Simulation summary

- m-HfO<sub>2</sub> (001) slab in vacuum (P21/c, 6 cation layers), after adsorption of 1 HF per 26 Å² on each of the two surfaces: r2SCAN+rVV10 (remark: not checked against measurements) mean cation–F bond length for 2-coordinate F at the surface 2.12 Å, average Bader charge of 2-fold coordinated surface F -0.75 e, mean cation–O bond length for 2-coordinate O at the surface 1.98 Å, average Bader charge of 2-fold coordinated surface O -1.22 e, mean cation–O bond length for 3-coordinate O at the surface 2.10 Å, average Bader charge of 3-fold coordinated surface O -1.31 e
- isolated slab with 6 metal-atom layers built from bulk ferroelectric Pca21 Hf<sub>0.5</sub>Zr<sub>0.5</sub>O<sub>2</sub> in the (001) orientation, polar along c, alternating Hf/Zr cation planes, 26 Å² surface cell with 1 O per face exchanged for 2 F each, faces named after the polarization direction as cut: r2SCAN+rVV10 (remark: not checked against measurements; the film left that phase as it relaxed, and what it became depends on the search) average bond length of 2-fold coordinated F at the negative polar surface 2.13 Å, average net Bader charge of F with 2 cation neighbors at the P− surface -0.76 e, average bond length of 2-fold coordinated O at the negative polar surface 1.95 Å, average net Bader charge of O with 2 cation neighbors at the P− surface -1.18 e, average bond length of 3-fold coordinated O at the negative polar surface 2.10 Å, average net Bader charge of O with 3 cation neighbors at the P− surface -1.31 e
- isolated slab with 3 metal-atom layers built from bulk ferroelectric Pca21 ZrO<sub>2</sub> in the (111) orientation, polar c axis, 4 O replaced with F (2 F per O) on each face of a 46 Å² surface cell: r2SCAN+rVV10 (remark: not checked against measurements; it may have no barrier to the lower form; only metastable) mean bond length of F bound to 2 cations (inside the film) 2.18 Å, mean Bader charge of F bound to 2 cations (inside the film) -0.81 e